Calculated properties

A Cr interstitial in ordered Ga0.75Al0.25P (P-43m, no. 215) (chemically ordered alloy) was studied in DFT (r2SCAN) (remark: a lower state may be missing), where its unpaired-electron count n_unp at a net charge of +2 equals 4, its unpaired-electron count n_unp at a net charge of +1 equals 5, its unpaired-electron count n_unp at a net charge of 0 equals 4, its local magnetic moment on the Cr atom in charge state +2, within its PAW sphere equals 3.09 μ_B, its local magnetic moment on the Cr atom in charge state +1, within its PAW sphere equals 3.43 μ_B and its local magnetic moment on the Cr atom in charge state 0, within its PAW sphere equals 3.25 μ_B. Within hybrid DFT (HSE06), the S-Ta pair (S_O–Ta_Hf) in baddeleyite-type hafnium oxide (charge-state-specific ground-state geometry) (remark: not checked against measurements) is found to have a defect relaxation volume in charge state -1 at EF = E_VBM of 4.8 Å^3 and a relaxation volume at charge -1, Fermi level at the bottom of the conduction band of 4.7 Å^3. The etch step Cl(g) → Cl (on the site's own Si), with the surface's Si-Si parted (the first reaction of Cl• near the Si-Si dimer bond of (*Si)2(*SiF)SiF) on Si(100)-(2×1), with one F on each dimer atom (1.18 nm² cell) was studied in HSE06-D3(BJ)//r2SCAN+rVV10 with a CCSD(T) cluster correction (remark: not checked against measurements; the path was followed in a higher electronic state; without the halogen atom's spin-orbit coupling), where its energy of reaction, separated reactants to product equals -1.62 eV. Within LAK on r2SCAN geometries, a Ga atom (bonded to 4 O; 3.63 Å from the defect) at an O vacancy holding one H (charge -1; as H on metal; the missing O was bonded to 2 In, 1 Ga and 1 Zn; nearest metals Ga at 1.6 Å, In at 2.1 Å, In at 2.2 Å, Zn at 2.9 Å and Zn at 3.0 Å) in amorphous In-Ga-Zn-O (In:Ga:Zn = 3:2:1) (remark: such values missed their lab check; a learned potential made the glass; it may ionize in a larger cell; metals trap two of the electrons, and in HSE06 such forms are almost never as stable as charge +1) is found to have a ⁷¹Ga quadrupole coupling constant (C_Q) of -10.4 MHz. gaseous Ir(O2CH) (name: (formato)iridium) was studied in binary-encounter-Bethe (BEB) theory on G0W0 levels//ωB97X-D3(BJ) (remark: not checked against measurements; a ground state's spin is unsure), where its 10 eV total electron ionisation (EI) cross-section equals 0.489 Å², its 12 eV total electron ionisation (EI) cross-section equals 1.45 Å², its 15 eV total electron ionisation (EI) cross-section equals 3.17 Å², its 20 eV total electron ionisation (EI) cross-section equals 5.81 Å², its 30 eV total electron ionisation (EI) cross-section equals 9.38 Å² and its 50 eV total electron ionisation (EI) cross-section equals 12.3 Å². The reaction O-H* + SiCl4 → O-SiCl3* + HCl (first ligand exchange) on Ge(100)-(2×1), with one OH and one H on each dimer, and every OH on the same side of the row (1.28 nm² cell) was studied in transition-state theory on HSE06-D3(BJ)//r2SCAN+rVV10 (remark: r2SCAN+rVV10 missed its lab check on barriers), where its log10 of the rate coefficient in s⁻¹ for crossing the barrier out of the adsorbed state at 300 °C equals 10.2 and its log10 of the rate coefficient in s⁻¹ for crossing the barrier out of the adsorbed state at 400 °C equals 10.7. Within ωB97M-V/C-PCM//B3LYP-D4, the aqueous cleavage of the Ge-H bond of Ge(GeH3)(SiH3)2-H (a cluster model of SiGe) by HF (3 further explicit waters, etchant at 1 mol/L, direct path with no adduct) (remark: this method missed its lab check; the change with temperature is unreliable; ωB97M-V's barriers for Ge and SiGe are far above those from measured etch rates) is found to have a log₁₀(k_TST/s⁻¹) per bond (80 °C, [etchant] = 1 M) of -13.8. Pt on the Pb site in tetragonal lead titanate (dopant-favourable growth limit, (Δμ_Pt, Δμ_Pb) = (0, -1.58) eV with respect to the elements) was studied in r2SCAN with HSE06 band edges (remark: a lower state may be missing; the defect may not keep this charge in a larger cell; not checked against measurements), where its defect formation energy ΔHD,q (q = +4, EF = EV) equals 1.70 eV. the gas-to-solid reaction forming one HfSi2(s) from HfI4(g) and 2 SiH4(g), with 2 H2(g) and 4 HI(g) as by-products was studied in rev-vdW-DF2 (remark: this method missed its lab check, putting depositions too far uphill), where its reaction energy (electronic) equals 2.84 eV, its reaction free energy ΔG(T = 200 °C, pi = 1 bar for each gas) equals 1.01 eV, its reaction free energy ΔG(T = 300 °C, pi = 1 bar for each gas) equals 0.68 eV and its reaction free energy ΔG(T = 400 °C, pi = 1 bar for each gas) equals 0.34 eV. the second transition state for cleavage of the Al–N bond in the AlN cluster model AlCl2(H2O)-NHAl(OH)2(H2O) by HF2⁻ in water (3 further explicit waters, etchant at 1 mol/L, a path on which the metal first binds the new group; at this point: Al-F forms and 2 H transfers) was studied in ωB97M-V/SMD//B3LYP-D4, where its WBI of the Al–N bond to the leaving group equals 0.49, its intrinsic atomic orbital (IAO) charge on the Al center equals 1.25 e, its q_IAO(leaving N) equals -1.06 e and its Al-F Wiberg bond order (forming bond) equals 0.12. Within r2SCAN on HSE06 geometries, the Ga-vacancy pair (Ga_Zr–V_O) in monoclinic zirconia (P21/c, no. 14) (charge +2, spin 1/2, on the O site with 3 Zr at a mean 2.09 Å, about C1 symmetry, nucleus: O with 1 Ga at 1.97 Å and 2 Zr at 2.18 to 2.68 Å, with the most spin) is found to have a ¹⁷O quadrupolar coupling constant CQ of -11.2 MHz and a local spin population from Voronoi analysis of 0.768 electrons. Zn on Ti's site in tetragonal SrTiO3 (I4/mcm) (charge -1, spin 1/2, about C1 symmetry, nucleus: O with 2 Ti at 1.98 to 2.10 Å and 3 Sr at 2.70 to 2.80 Å, 2.34 Å from the atom with the most spin) was studied in r2SCAN on HSE06 geometries (remark: this charge is never the stable one; some of the distortion may be the host's own), where its ¹⁷O quadrupolar coupling constant CQ equals -6.06 MHz and its local spin population from Voronoi analysis equals 0.386 electrons. Bi-substituted SrZrO3 perovskite (2 Bi replacing Sr, 1 Sr vacancy, 8-f.u. cell) (most favorable arrangement found, cell and ions relaxed, space group Pm, pseudo-cubic axes with a ≤ b ≤ c, monodomain fixed-strain response at 0 K) was studied in DFT (LDA) (remark: the same calculation in r2SCAN+rVV10 missed its lab check; the cell is polar, so this may be a frozen ferroelectric's response), where its average static dielectric constant equals 38.7, its εs along a equals 46.1, its εb(0) equals 33.0 and its static relative permittivity along the c axis equals 37.1. Within one-shot HSE06 on r2SCAN+rVV10 orbitals and geometries, a free-standing (011) film of 8 cation layers cut from monoclinic (P21/c) Hf0.5Zr0.5O2 (Hf and Zr in alternate planes, with 1 × (O replaced by 2 Cl) on each face per 38 Å² cell) (remark: not checked against measurements) is found to have a surface energy γ (mean of both faces, relative to the crystal and free HCl and H2O at 0 K) of 0.42 J/m2, a total energy referenced to the monoclinic (P21/c) bulk crystal and isolated HCl and H2O at T = 0 K of 122.9 meV per cation, a reaction energy relative to the bare film per O replaced by 2 Cl, consuming HCl and releasing H2O (negative if favorable) of -2.646 eV and a change in ionization potential relative to the bare film (from the bulk VBM, averaged over both surfaces) of 2.44 eV. Ni on the Al site in w-aluminum nitride (charge 0, spin 3/2, about C3v symmetry, nucleus: Ni with 4 N at 1.93 to 1.95 Å, part of the defect and with the most spin) was studied in hybrid DFT (HSE06) (remark: not checked against measurements), where its CQ(⁶¹Ni) equals -4.56 MHz and its EFG asymmetry parameter η equals 0.00. Within rev-vdW-DF2, Cu(CH3N(CH2)CH2CH(CH3)O)(dmap) adsorbed on Al/Cu-terminated θ-CuAl2(101) (dmap: 1-dimethylamino-2-propoxide) (remark: the surface itself rearranges; some starts fell apart, so it may be short-lived) is found to have a d_max(C-N) within the adsorbate of 1.50 angstrom, a maximum C–C bond distance in the adsorbate of 1.54 angstrom and a length of the C–O bond in the adsorbed state of 1.43 angstrom.